crystal  symmetry  system  method  cell volume per atom [A^3/atom]
Ga2Hf2La  No. 139  -  MS-PBEl  22.9
tin(IV) sulfide (SnS2)  No. 166  -  SCAN+rVV10  23.5
CdSr2Ba  No. 139  -  HSE06  47.8
SnCl3Br  Pmn21  at 3 GPa  LDA  24.8